Relaxed structures from a DFT study of interstitial N at the coincidence interface of B20 CoSi(001) with bcc Ta(110)

They can include metastable forms and reference structures, such as a clean host or a free molecule. Learned potentials proposed many of the starting structures, and made any amorphous part.

A periodic cell (Co72NSi72Ta60), relaxed in r2SCAN with the first 39 atoms held:
205
Lattice="8.7644 0 0 -4.3822 13.1466 0 -0.8282 -0.6811 22.8936" pbc="T T T"
Ta 6.814 1.23 19.333
Ta 3.39 11.872 19.344
Ta 4.036 1.223 19.433
Ta 3.067 3.836 19.439
Ta -1.591 9.248 19.395
Ta 0.177 3.867 19.543
Ta 2.211 6.533 19.49
Ta -0.606 6.578 19.518
Ta 4.35 9.303 19.473
Ta -2.513 11.923 19.539
Ta 1.364 9.167 19.638
Ta 0.454 11.748 19.551
Ta 1.081 1.313 19.651
Ta 6.048 3.891 19.733
Ta 5.11 6.6 19.804
Co 3.717 -0.098 21.542
Co -0.499 -0.012 21.451
Si -1.279 2.252 21.52
Si 2.817 10.682 21.502
Si -1.36 10.786 21.539
Si 2.891 2.192 21.569
Co 3.928 4.419 21.622
Co 3.657 8.494 21.63
Co -0.564 8.584 21.593
Co -0.596 4.449 21.699
Si 6.008 -0.083 21.807
Si -1.608 6.481 21.771
Si 2.978 6.429 21.852
Si -2.849 8.643 21.866
Si 1.578 -0.127 22.225
Co 5.139 2.089 22.169
Si 1.641 4.307 22.166
Co -3.723 10.828 22.197
Co 0.769 2.182 22.435
Si 5.997 4.259 22.443
Co 0.708 6.452 22.447
Si 1.542 8.58 22.363
Co 0.722 10.879 22.38
Co 5.092 6.525 22.614
Co 8.104 1.844 0.706
Co -0.686 10.573 0.744
Si -4.167 12.851 0.735
Co 3.757 1.861 0.766
Co 3.742 10.606 0.787
Si 0.229 12.836 0.823
Si 4.651 4.049 0.857
Si 0.235 4.082 0.908
Co 3.733 6.154 0.938
Si 0.202 8.451 0.9
Co -0.653 6.235 0.952
Si 4.605 8.466 0.975
Si 1.593 1.872 1.618
Si 5.992 1.857 1.551
Si -2.799 10.641 1.575
Si 1.578 10.652 1.631
Co -1.933 12.779 1.643
Co 6.839 3.994 1.741
Si 1.588 6.238 1.708
Co 2.486 12.782 1.685
Co 2.492 3.996 1.753
Si 5.975 6.247 1.776
Co -1.905 8.404 1.81
Co 2.447 8.394 1.756
Co 0.272 0.56 2.934
Co 4.658 0.563 2.949
Si -0.595 2.676 3.032
Si 3.797 2.682 3.047
Co 4.66 4.9 3.049
Co 0.268 9.341 3.005
Co 4.651 9.344 3.027
Si -0.614 11.474 2.992
Si 3.783 11.482 3.01
Co 0.278 4.913 3.052
Si -0.6 7.078 3.118
Si 3.77 7.066 3.1
Si 2.416 0.512 3.814
Si 6.8 0.517 3.819
Co 1.54 2.729 3.914
Co 5.93 2.728 3.916
Si 2.42 4.855 3.9
Si 6.803 4.85 3.907
Co 1.544 7.102 3.948
Si -1.98 9.276 3.873
Si 2.399 9.271 3.861
Co -2.845 11.527 3.871
Co 1.53 11.525 3.875
Co 5.914 7.101 3.962
Co -0.65 10.604 5.147
Co -0.65 1.823 5.195
Co 3.725 1.82 5.191
Co -0.649 6.174 5.224
Co 3.731 6.174 5.226
Si 0.216 8.433 5.226
Si 4.593 8.436 5.231
Co 3.722 10.598 5.15
Si -4.16 12.844 5.204
Si 0.222 12.851 5.204
Si 0.228 4.036 5.285
Si 4.605 4.03 5.288
Si -2.799 10.631 5.984
Si 1.58 10.643 6.006
Si 1.595 1.871 6.076
Si 5.973 1.87 6.067
Si 1.59 6.219 6.084
Si 5.973 6.214 6.093
Co -1.916 8.353 6.072
Co 2.462 8.378 6.077
Co -1.924 12.803 6.059
Co 2.457 12.792 6.061
Co 2.463 3.981 6.164
Co 6.847 3.994 6.156
Co 0.276 9.298 7.318
Co 4.652 9.304 7.331
Si -0.587 11.489 7.347
Co 0.275 0.557 7.364
Co 4.637 0.565 7.37
Co 0.276 4.917 7.434
Co 4.664 4.907 7.433
Si 3.79 7.063 7.445
Si 3.756 11.453 7.373
Si -0.583 2.703 7.503
Si 3.753 2.662 7.545
Si -0.612 7.022 7.493
Si -1.952 9.23 8.126
Co -2.852 11.485 8.139
Si 6.785 0.487 8.22
Si 2.407 9.274 8.152
Co 1.517 11.533 8.215
Si 2.43 0.472 8.265
Co 5.91 2.692 8.332
Si -1.947 4.862 8.332
Si 2.401 4.851 8.314
Co 1.543 7.094 8.282
Co 5.942 7.104 8.314
Co 1.532 2.722 8.407
Co -0.65 10.562 9.4
Co 3.71 10.54 9.504
Co -0.634 1.753 9.607
Co 3.744 6.196 9.588
Si 0.214 8.424 9.628
Si -4.17 12.727 9.581
Si 4.593 8.405 9.713
Co 3.708 1.695 9.783
Si 4.59 3.989 9.765
Co -0.622 6.133 9.795
Si 0.197 12.712 9.998
Si -2.823 10.445 10.113
Si 0.248 3.984 10.155
Co 2.381 8.481 10.31
Si 1.453 10.552 10.259
Si 6.042 1.695 10.422
Si 1.674 6.295 10.442
Co -1.887 8.451 10.408
Co -2.063 12.507 10.37
Co 2.512 12.633 10.375
Si 1.492 1.62 10.474
Co 2.515 3.991 10.536
Co 6.71 3.956 10.476
Si 5.892 6.273 10.472
Ta -0.496 10.571 12.192
Ta 0.035 0.111 12.302
Ta 4.162 5.239 12.341
Ta 0.273 7.855 12.328
Ta -0.856 2.633 12.432
Ta 5.877 0.077 12.522
Ta 3.045 0.166 12.48
Ta 4.953 2.747 12.49
Ta 3.071 7.633 12.472
Ta 2.626 10.447 12.463
Ta -3.248 10.835 12.529
Ta 1.098 5.218 12.636
Ta -1.686 5.251 12.577
Ta -2.749 7.919 12.627
Ta 2.086 2.73 12.664
N 4.345 9.189 12.725
Ta 1.048 1.339 14.823
Ta 4.015 1.334 14.843
Ta 6.908 1.352 14.829
Ta 1.346 9.18 14.759
Ta 4.256 9.211 14.848
Ta -1.518 9.257 14.804
Ta 0.507 11.799 14.762
Ta 3.416 11.887 14.793
Ta 0.137 3.958 14.914
Ta 3.132 3.99 14.915
Ta 6.011 3.963 14.902
Ta 5.116 6.543 14.912
Ta -0.731 6.613 14.864
Ta 2.172 6.573 14.935
Ta -2.396 11.903 14.856
Ta 0.071 0.025 17.13
Ta 2.966 -0.018 17.142
Ta 5.85 -0.024 17.079
Ta -0.522 10.53 17.108
Ta 2.373 10.484 17.139
Ta -0.861 2.627 17.16
Ta 2.058 2.601 17.18
Ta 5.004 2.658 17.217
Ta 1.183 5.266 17.211
Ta -2.613 7.867 17.2
Ta 0.327 7.914 17.194
Ta 3.242 7.885 17.221
Ta -3.431 10.534 17.166
Ta -1.727 5.243 17.267
Ta 4.145 5.298 17.269

A slab (Co72NSi72Ta60, net moment 0.4 μB), relaxed in r2SCAN with the first 39 atoms held:
205
Lattice="8.7644 0 0 -4.3822 13.1466 0 0 0 33.8" pbc="T T F"
Ta 6.814 1.23 13.277
Ta -1.591 9.248 13.339
Ta 3.39 11.872 13.288
Ta 4.036 1.223 13.378
Ta 3.067 3.836 13.383
Ta 2.211 6.533 13.435
Ta 4.35 9.303 13.417
Ta 0.177 3.867 13.487
Ta -0.606 6.578 13.462
Ta 0.454 11.748 13.495
Ta -2.513 11.923 13.483
Ta 1.081 1.313 13.595
Ta 1.364 9.167 13.582
Ta 6.048 3.891 13.677
Ta 5.11 6.6 13.748
Si 2.817 10.682 15.446
Co 3.883 13.135 15.395
Si 2.891 2.192 15.513
Si 7.485 2.252 15.464
Co -0.564 8.584 15.537
Si -1.36 10.786 15.483
Co -0.665 13.049 15.486
Co -0.596 4.449 15.643
Co 3.928 4.419 15.566
Co 3.657 8.494 15.574
Si -1.608 6.481 15.715
Si 2.978 6.429 15.796
Si -2.849 8.643 15.81
Si 1.626 13.064 15.751
Co 5.139 2.089 16.113
Si 1.641 4.307 16.11
Co 5.041 10.828 16.141
Si -2.804 13.02 16.169
Si 1.542 8.58 16.307
Co 0.722 10.879 16.324
Co 0.769 2.182 16.38
Si 5.997 4.259 16.387
Co 0.708 6.452 16.391
Co 5.092 6.525 16.558
N 4.268 9.17 6.245
Ta -3.255 10.763 6.423
Ta 2.999 0.021 6.499
Ta 5.91 0.008 6.483
Ta 0.001 0.073 6.494
Ta 2.092 2.627 6.548
Ta 5.005 2.59 6.541
Ta -0.847 2.655 6.539
Ta -1.743 5.239 6.532
Ta 1.169 5.207 6.533
Ta 3.021 7.589 6.472
Ta 0.214 7.813 6.502
Ta 6.055 7.891 6.548
Ta -0.449 10.521 6.477
Ta 2.494 10.469 6.519
Ta 4.165 5.146 6.552
Ta -1.569 9.201 8.739
Ta 1.351 9.153 8.729
Ta 4.271 9.17 8.69
Ta 0.516 11.802 8.725
Ta 3.428 11.819 8.741
Ta 1.068 1.317 8.776
Ta 3.99 1.295 8.792
Ta 6.912 1.31 8.762
Ta 0.172 3.936 8.821
Ta 3.107 3.924 8.844
Ta 6.012 3.943 8.825
Ta 5.119 6.543 8.807
Ta -0.745 6.555 8.811
Ta -2.395 11.868 8.786
Ta 2.169 6.508 8.854
Ta 1.47 13.104 11.043
Ta 0.071 0.007 11.073
Ta -0.857 2.622 11.098
Ta 2.062 2.586 11.125
Ta 1.191 5.252 11.141
Ta 6.135 7.84 11.127
Ta 0.323 7.89 11.14
Ta 3.247 7.88 11.13
Ta -3.449 10.492 11.073
Ta -0.523 10.506 11.06
Ta 2.378 10.462 11.085
Ta -1.425 13.104 11.087
Ta 5.01 2.641 11.161
Ta -1.731 5.229 11.21
Ta 4.143 5.285 11.201
Co 7.272 1.153 17.547
Co 2.925 1.188 17.607
Co -1.519 9.894 17.591
Co 2.903 9.937 17.632
Si 3.777 12.169 17.577
Si -0.595 3.413 17.743
Si 3.826 3.376 17.693
Si -0.619 7.779 17.744
Si -0.611 12.158 17.661
Co 2.9 5.479 17.78
Co -1.491 5.571 17.795
Si 3.768 7.794 17.814
Si 5.158 1.189 18.397
Si 5.132 9.98 18.428
Si 0.764 1.192 18.46
Si 0.743 9.974 18.482
Co -2.761 12.104 18.496
Co 1.662 12.099 18.534
Co 1.665 3.324 18.594
Co 6.014 3.324 18.583
Si 0.757 5.583 18.553
Si 5.144 5.581 18.623
Co 1.617 7.734 18.611
Co 6.026 7.738 18.662
Co -0.544 13.03 19.794
Co 3.818 13.032 19.776
Si 2.971 2.007 19.886
Si 7.339 2.008 19.871
Co 3.827 4.236 19.881
Co -0.545 4.252 19.885
Si 2.942 6.41 19.946
Co -0.569 8.679 19.861
Co 3.835 8.68 19.879
Si -1.445 10.803 19.858
Si 2.958 10.806 19.878
Si -1.421 6.422 19.965
Co 0.711 2.058 20.743
Si 1.593 4.203 20.737
Si 5.977 4.197 20.741
Si -2.806 8.624 20.75
Si 1.574 8.612 20.73
Co 0.704 10.852 20.74
Co 5.095 10.861 20.746
Si -2.793 12.981 20.669
Si 1.587 12.987 20.679
Co 5.102 2.063 20.753
Co 0.715 6.462 20.801
Co 5.083 6.466 20.808
Co 2.904 1.144 22.028
Co 7.288 1.149 22.028
Co -1.478 9.942 22.04
Co 2.899 9.935 22.033
Si -0.6 3.382 22.104
Si 3.781 3.383 22.106
Co -1.482 5.533 22.068
Co 2.902 5.533 22.07
Si -0.608 7.793 22.111
Si 3.769 7.79 22.117
Si -0.606 12.167 22.072
Si 3.776 12.17 22.074
Si 0.767 1.201 22.893
Si 5.151 1.201 22.894
Si 0.766 5.588 22.925
Si 5.148 5.587 22.93
Si 0.76 9.982 22.901
Si 5.142 9.985 22.901
Co -2.747 12.119 22.948
Co 1.634 12.117 22.945
Co 1.633 3.343 22.969
Co 6.018 3.343 22.972
Co 1.63 7.742 22.975
Co 6.016 7.742 22.978
Co -0.546 4.274 24.247
Co 3.836 4.273 24.249
Co -0.547 8.669 24.245
Co 3.835 8.67 24.244
Co -0.547 13.043 24.226
Co 3.836 13.042 24.229
Si 2.947 2.029 24.304
Si 7.33 2.029 24.305
Si -1.437 6.42 24.32
Si 2.944 6.419 24.32
Si -1.439 10.806 24.305
Si 2.943 10.806 24.303
Co 0.698 2.057 25.129
Co 5.081 2.056 25.129
Si 1.581 4.211 25.129
Si 5.963 4.211 25.13
Co 0.697 6.443 25.142
Co 5.079 6.443 25.142
Si -2.806 8.601 25.13
Si 1.576 8.601 25.128
Co 0.696 10.83 25.128
Co 5.079 10.83 25.129
Si -2.804 12.98 25.114
Si 1.579 12.979 25.114
Co 2.94 1.126 26.405
Co 7.322 1.126 26.406
Co -1.443 5.51 26.419
Co 2.939 5.51 26.418
Co -1.444 9.898 26.41
Co 2.938 9.898 26.409
Si -0.571 3.36 26.674
Si 3.812 3.36 26.674
Si -0.574 7.75 26.678
Si 3.809 7.75 26.677
Si -0.571 12.13 26.671
Si 3.811 12.13 26.67
Co -2.765 12.071 27.244
Co 1.617 12.071 27.244
Si 0.798 1.129 27.291
Si 5.18 1.128 27.291
Co 1.617 3.301 27.25
Co 6 3.3 27.251
Si 0.798 5.511 27.302
Si 5.18 5.51 27.302
Co 1.615 7.689 27.253
Co 5.997 7.689 27.254
Si 0.796 9.9 27.294
Si 5.178 9.899 27.294
